formula, system, theory, remark, lowest formation energy of an interfacial Cu vacancy (against bulk Cu) [eV], lowest formation energy of an interfacial Cu interstitial (against bulk Cu) [eV]
coincidence interface of Cu(111) with Ti-terminated TiN(111), "4:3 lattice match, 30° rotation, strains of -2.4% and -2.4% in TiN", r2SCAN, an idealized interface, 0.99, 1.07